According to r²SCAN, vanadium replacing Zr in baddeleyite (O2Zr) (net magnetization 0 μB (q = +1), 1 μB (q = 0)) (remark: such barriers missed their lab check, and real ones can be far lower) has a Marcus electron-capture barrier, q = +1 of 0.68 eV.
According to HISS, a N_C center in cubic diamond (C) (net magnetization 0 μB (q = +1), 1 μB (q = 0)) (remark: other motions may carry the capture; the carrier changes its orbital on the way; such barriers missed their lab check, and real ones can be far lower) has a Marcus barrier for valence-band hole capture by the 0 charge state of 0.70 eV.
At the HISS level, a nearest-neighbor V_Ga–S_O pair in beta-Ga2O3 [C2/m] (with the Ga site 4-coordinated by O (⟨d⟩ = 1.84 Å) and the O site 3-coordinated by Ga (⟨d⟩ = 1.87 Å), net spin moment 0 μ_B at q = +1, 1 μ_B at q = 0) (remark: one charge is never the lowest (negative U); the same atoms are lower as another defect; a lower electronic state was found; it has rearranged away from the named sites; the host also self-traps holes; from an extrapolated curve; such barriers missed their lab check, and real ones can be far lower) shows a Marcus barrier for valence-band hole capture by the 0 charge state of 0.15 eV.
According to HSE, N on O's site in HfZrO4 [Pc] (on the O site with 2 Hf + 2 Zr neighbours at a mean 2.19 Å, net spin 0 μB at charge +7 and 1 μB at charge +6, in a metastable form at charge +6) (remark: it has rearranged away from the named sites; one charge is never the lowest (negative U); an unsure charge correction; a lower structure may be missing; the host also self-traps holes; from an extrapolated curve; such barriers missed their lab check, and real ones can be far lower) has a Marcus barrier for valence-band hole capture by the +6 charge state of 1.63 eV.
At the r²SCAN level, P on Si's site next to interstitial H in alpha-quartz SiO2 [P3221] (net spin 1 μB at charge -1 and 0 μB at charge -2, in a metastable form at charge -2) (remark: one charge is never the lowest (negative U); the pair isn't bound at some charges; one vibration describes it poorly; from an extrapolated curve; such barriers missed their lab check, and real ones can be far lower) shows a Marcus electron-capture barrier, q = -1 of 0.51 eV and a Marcus barrier for valence-band hole capture by the -2 charge state of 2.27 eV.
According to r²SCAN, a nearest-neighbor Pt_Si–In_Si pair in diamond cubic Si [Fd-3m] (net magnetization 1 μB (q = 0), 0 μB (q = -1)) (remark: such barriers missed their lab check, and real ones can be far lower) has a Marcus electron-capture barrier, q = 0 of 0.01 eV and a Marcus barrier for valence-band hole capture by the -1 charge state of 0.34 eV.
According to r²SCAN, a vacancy of Si next to interstitial H in 4H-SiC [P63mc] (on the hexagonal site of Si, net spin 2 μB at charge -1 and 1 μB at charge -2, in a metastable form at charge -2) (remark: the spin is unsure; such barriers missed their lab check, and real ones can be far lower) has a Marcus electron-capture barrier, q = -1 of 0.11 eV and a Marcus barrier for valence-band hole capture by the -2 charge state of 2.24 eV.
According to DD-r2SCAN, Rh on Ti's site in tetragonal SrTiO3 [I4/mcm] (net spin 3 μB at charge +2 and 2 μB at charge +1) (remark: the carrier changes its orbital on the way; depends on the cell's size; may include a distortion of the host itself; such barriers missed their lab check, and real ones can be far lower) has a Marcus electron-capture barrier, q = +2 of 1.55 eV, a classical thermal barrier for hole capture from the 1D configuration-coordinate model, starting charge state +1 of 0.00 eV and a Marcus barrier for valence-band hole capture by the +1 charge state of 0.00 eV.
According to HISS, a P_Si center in zircon (O4SiZr) (net magnetization 0 μB (q = +1), 1 μB (q = 0)) (remark: one charge is never the lowest (negative U); the carrier changes its orbital on the way; such barriers missed their lab check, and real ones can be far lower) has a Marcus electron-capture barrier, q = +1 of 0.00 eV.
According to HISS, a nearest-neighbor V_Ga–O_As pair in ZB AsGa (net magnetization 1 μB (q = -1), 0 μB (q = -2)) (remark: such barriers missed their lab check, and real ones can be far lower) has a Marcus electron-capture barrier, q = -1 of 0.43 eV and a Marcus barrier for valence-band hole capture by the -2 charge state of 0.13 eV.
At the r²SCAN level, a Co_B center in c-BN (net magnetization 1 μB (q = +1), 2 μB (q = 0)) (remark: the carrier changes its orbital on the way; such barriers missed their lab check, and real ones can be far lower) shows a Marcus barrier for valence-band hole capture by the 0 charge state of 0.13 eV.
According to HSE, C on O's site in hexagonal La2O3 [P-3m1] (net spin 1 μB at charge +3 and 2 μB at charge +2, in a metastable form at charge +2) (remark: one charge is never the lowest (negative U); a lower electronic state was found; the carrier changes its orbital on the way; the host also self-traps holes; such barriers missed their lab check, and real ones can be far lower) has a Marcus barrier for valence-band hole capture by the +2 charge state of 1.95 eV.
According to r²SCAN, a nearest-neighbor H_i–S_O pair in baddeleyite-type HfO2 (O site in a shell of 3 Hf, mean radius 2.08 Å, charge states +3 and +2 with net moments of 0 μB and 1 μB respectively) (remark: it has rearranged away from the named sites; one charge is never the lowest (negative U); such barriers missed their lab check, and real ones can be far lower) has a Marcus electron-capture barrier, q = +3 of 0.13 eV.
At the HISS level, a nearest-neighbor H_i–Hf_Al pair in sapphire (Al2O3) (net magnetization 0 μB (q = 0), 1 μB (q = -1)) (remark: such barriers missed their lab check, and real ones can be far lower) shows a Marcus electron-capture barrier, q = 0 of 0.00 eV.
According to HISS, a Ge_Y center in cubic O3Y2 (Y site in a shell of 6 O, mean radius 2.28 Å, charge states +1 and 0 with net moments of 0 μB and 1 μB respectively) (remark: one charge is never the lowest (negative U); other motions may carry the capture; the carrier changes its orbital on the way; one vibration describes it poorly; the host also self-traps holes; from an extrapolated curve; such barriers missed their lab check, and real ones can be far lower) has a Marcus barrier for valence-band hole capture by the 0 charge state of 0.69 eV.
At the DD-r2SCAN level, a nearest-neighbor F_i–V_Ga pair in wurtzite GaN (net magnetization 0 μB (q = -2), 1 μB (q = -3)) (remark: a lower electronic state was found; one charge is never the lowest (negative U); other motions may carry the capture; one vibration describes it poorly; from an extrapolated curve; such barriers missed their lab check, and real ones can be far lower) shows a Marcus barrier for valence-band hole capture by the -3 charge state of 0.01 eV.